Calculated properties

DFT (PBEsol) predicts that Cd6Sn2S4Te3Se (space group Fmm2, no. 42) has a ΔHf of -0.39 eV per atom. DFT (PBEsol) predicts that a (110) slab of La2RhPdGe4 (space group Amm2, no. 38) (thickness t = 6.2 Å) has a workfunction of 3.92 eV. r2SCAN+rVV10 predicts that a (001) slab of orthorhombic potassium cyanide (space group Pmmn, no. 59) (thickness t = 15.8 Å) has an electron affinity of 1.57 eV. r2SCAN meta-GGA predicts that Sc(Zr) (14-fold site) in Zr6FeSb2 (space group P31m, no. 157) (on 1 of 18 sublattice sites) has a substitution energy E_sub of 0.07 eV. r2SCAN+rVV10 gives La2AgCu3 (space group Fmmm, no. 69) a mean density of states in a window of roughly ±0.4 eV centred on EF of 0.643 states/eV per atom. DFT-LDA predicts that Mg4Ag5Bi (space group P4/mmm, no. 123) has a mean density of states in a window of roughly ±0.2 eV centred on EF of 0.334 states/eV per atom. DFT-LDA gives neutral V(Se) in shandite Co3Sn2Se2 (calculated in a cell of 28 atoms) a mean density of states in a window of roughly ±0.4 eV centred on EF of 0.942 states/eV per atom, a spin polarization P close to the Fermi level of -9.89 %, a total magnetic moment per cell of 3.945 μB and a maximum local spin moment of 1.027 μB. rev-vdW-DF2 gives an atomically thin sheet of Sc2CF2 (space group R-3m, no. 166) (number of layers: 1) a ΔHf of -2.57 eV per atom. DFT (PBEsol) predicts that a (100) slab of IrIn5 (space group I4/mcm, no. 140) (thickness t = 10.6 Å) has a workfunction of 4.07 eV. r2SCAN meta-GGA predicts that neutral V(Ag) (site 1 of 6) in Pt5Ag6 (space group Cm, no. 8) (calculated in a cell of 33 atoms) has an average outward displacement of the defect's nearest neighbors of -0.041 angstrom and a maximum atomic displacement in the host lattice of 0.086 angstrom. PBEsol+SOC gives a neutral Hf vacancy (site 1 of 4) in a sheet of Hf4TiSSe9 (30-atom cell) (remark: doubtful) a workfunction of 5.78 eV. PET-OMAD-S (machine-learned potential) predicts that a (110) slab of LiScIrSb (space group F-43m, no. 216) (thickness t = 9.0 Å) has a γ_surf of 1.10 J/m^2. DFT-LDA gives N substituting for O in AgCu2O4 (space group C2/c) (1 in 16) (remark: doubtful: it includes the strain energy of another functional's geometry) a substitution energy E_sub of 2.69 eV. DFT (PBEsol) gives S(O) (site 1 of 2) in YGe2TaO8 (space group I-4m2, no. 119) (3.12% S doping) a unit-cell parameter a of 6.809 angstrom, a length of lattice vector c of 6.239 angstrom, an avg. dopant–NN distance of 2.104 angstrom and a per-atom volume change ΔV/V0 of 1.785 %. HSE06 hybrid DFT predicts that SrPdAuAsSb (space group P4/nmm, no. 129) has a mean density of states in a window of roughly ±0.4 eV centred on EF of 0.339 states/eV per atom. HSEsol predicts that Sb substituting for Se in a sheet of Ga4TeSeS2 (1 in 4) (remark: doubtful) has a VBM depth below vacuum of 5.90 eV. r2SCAN meta-GGA gives P(Se) in a sheet of HfPtS3Se (16.7% P doping) a total magnetic moment per cell of 1 μB and a maximum local spin moment of 0.413 μB. DFT (PBEsol) predicts that the (100) surface of MnFeSn4 (space group I422) (12.9 Å film) has a ⟨dNN⟩ of 2.633 angstrom, a height difference between the highest and lowest nuclei in the film of 12.04 angstrom and a separation of the closest pair of atoms of 2.548 angstrom. DFT (PBEsol) gives the (11-20) surface of CuAl3 (space group R-3m) (5.6 Å film) a workfunction of 4.27 eV. DFT-LDA predicts that the (110) surface of TiTaWAl (space group P4mm) (11.5 Å film) has a workfunction of 4.99 eV. optPBE-vdW gives YAgAl (space group P31m) a mean density of states in a window of roughly ±0.4 eV centred on EF of 0.605 states/eV per atom. r2SCAN meta-GGA predicts that Ga substituting for Ge in BaB2GeO6 (space group R-3) (1 in 7) has a total magnetic moment per cell of 1 μB and a maximum local spin moment of 0.065 μB. MEAM (force field) predicts that a (010) slab of Mn2Fe2Co (space group Fmmm, no. 69) (thickness t = 7.9 Å) has a γ_surf of 1.99 J/m^2. DFT (PBEsol) gives a neutral Ni interstitial in NiCo2Te4 (space group I41/amd) (28-atom cell, from the pure elements) (remark: doubtful: it relaxed to a cell whose proportions differ from the given one's by over 8%) an E_f of 0.41 eV.